DFT results

1. CaPd2Sb [Pnma, No. 62]: r2SCAN mean Bader charge (Ca) 1.43 e, mean Bader charge (Pd) -0.69 e, mean Bader charge (Sb) -0.05 e